rocksalt ScP, partner: Ag(001) by a learned potential, on a structure that it relaxed and DFT didn't → interfacial work of adhesion to (001)-oriented silver, with both relaxation and energies from an ML potential rather than DFT 1.40 J/m², W_ad/W_coh with Ag(001) (MLIP energies and geometry, not DFT-relaxed) 0.53, interface energy with Ag(001) from a machine-learned potential (structure relaxed with that potential, not DFT) 0.92 J/m²